* Al3GaP4 (P-43m, No. 215), substitutional Si impurity at the Ga site, an ordered alloy: r2SCAN meta-GGA Q_Bader(Si), q = +1 2.07 e